SCAN run on TaW2MoN4 (Pmm2) finished: volume = 10.2 Å3/atom
DFT-r2SCAN run on RbVI6 (C2/m, #12) (remark: doubtful: it relaxed to a cell whose proportions differ from the given one's by over 8%) finished: volume = 42.6 Å3/atom
r2SCAN+rVV10 run on MgLuScIn (F-43m, #216) finished: volume = 23.3 Å3/atom
DFT-r2SCAN run on ScMg2Sb (P4/mmm) finished: volume = 21.7 Å3/atom